[r2SCAN+rVV10] H-terminated Si(110) (one H per top-layer Si atom), reaction BuSH → SBu* + H* (by S-H scission, opening one of the surface's Si-Si bonds; BuSH = butanethiol), in-plane cell area 1.25 nm² (remark: this method missed its lab check on barriers): activation barrier (from the adsorbed state) = 1.68 eV, transition-state energy (relative to the separated reactants) = 1.30 eV
[HSE06-D3(BJ)//r2SCAN+rVV10] (0001)-oriented SiO₂ in the α-quartz phase with an uncovered, siloxane-bridged surface, reaction MeOH → OMe* + H* (dissociative adsorption), A_cell = 1.44 nm² (remark: r2SCAN+rVV10 missed its lab check on barriers; a higher saddle may lie on the way; may be largely strain; the saddle covers only part of the step; the saddle may be that of another motion): activation barrier (from the adsorbed state) = 1.78 eV, transition-state energy (relative to the separated reactants) = 1.55 eV